With PET-OMat-S (machine-learned potential), we obtain for ordered Cd₀.₅Hg₀.₅S (Pna2₁, no. 33) (-1.5% equibiaxial strain in (001)) a strain-induced change in total energy of 3.242 meV atom⁻¹ and an average in-plane normal stress (+ tensile, − compressive) of -1.310 GPa. Calculations on 6H-ZnS ([112̄0] axis strained by +3%, remaining dimensions unchanged) with SevenNet-l3i5 (machine-learned potential) yield a strain-induced change in total energy of 6.080 meV atom⁻¹ and a uniaxial normal stress (compression negative) of 3.136 GPa.